First-principles data

crystal  symmetry  method  result  experimental value
Li₂Sr₂BeO₄  P1̄, #2  r2SCAN  atomic volume 11.5 Å^3/atom  -
MnFeTaO₆  P4̄2₁m, #113  r2SCAN  decomposition energy ΔE_d (compound minus competing phases) 29 meV atom⁻¹  -
GdRe₄GeSi  Cmmm, #65  r2SCAN  E_f -0.37 eV atom⁻¹  -
Sn  Cmce  r2SCAN  computed energy gap 0.00 eV  Sn (α): band gap 0.0 eV (0 K, direct)